First-principles data

Within PBEsol ΔSCF on r2SCAN geometries, the complex formed by an O vacancy and H in an interstitial position in zircon-type ZrSiO$_{4}$ (charge -1, atom: Zr with 1 H at 1.93 Å and 7 O at 2.17 to 2.53 Å, 1.8 Å from the defect) (remark: such values missed their lab check, which had only other elements) is found to have a Zr 3d BE shift vs. pristine crystal of -1.37 eV. Sr on Zr's site next to a vacancy of O in monoclinic ZrO2 (P21/c) (charge -2, on the O site with 3 Zr at 2.05 to 2.16 Å, atom: Zr with 6 O at 2.09 to 2.38 Å, 2.0 Å from the defect) was studied in PBEsol ΔSCF on r2SCAN geometries (remark: such values missed their lab check, which had only other elements; less sure, as charge may have moved towards the hole), where its Zr 3d BE shift vs. pristine crystal equals -1.20 eV. Within PBEsol ΔSCF on r2SCAN geometries, a Zr atom (bonded to 5 O at 2.06 to 2.33 Å and 2 N at 2.09 to 2.73 Å; bonded to the added N; 2.7 Å into the amorphous ZrO2 from the electrode's outer plane) at N on O's site (2.0 Å into the amorphous ZrO2 from the electrode's outer plane) in a stack of sandwich of non-crystalline ZrO$_{2}$ between TiN(001) slabs (oxygen content raised by 5.2 atoms per nm²) (remark: atoms' shifts narrowly missed their lab check; one small model of the interface; the shift's zero is unsure by a few tenths of an eV) is found to have a Zr 3d binding energy shift with respect to the average in defect-free amorphous ZrO$_{2}$ at 3–5.5 Å from the metal of -0.25 eV, a Zr 3d initial-state BE shift relative to the average for atoms between 3 and 5.5 Å from the metal in pristine amorphous ZrO$_{2}$ of -0.12 eV and a final-state contribution to the Zr 3d core-level shift relative to the average line 3 to 5.5 Å from the metal in defect-free amorphous ZrO$_{2}$ of -0.13 eV. The complex formed by substitutional Y on the Al site and substitutional Zr on the Al site in alpha-Al$_{2}$O$_{3}$ (R$\bar{3}$c) (charge +1, atom: Zr with 6 O at 2.00 to 2.12 Å, part of the defect) was studied in r2SCAN ΔSCF (remark: such values missed their lab check, which had only other elements), where its Zr 3d binding energy minus that of zirconium substituting for aluminum in charge state +1 equals -0.19 eV, its initial-state component of the Zr 3d XPS chemical shift, referenced to zirconium substituting for aluminum in the +1 charge state equals -0.20 eV and its final-state screening term in ΔE$_{B}$(Zr 3d) relative to Zr_Al(q = +1) equals 0.01 eV.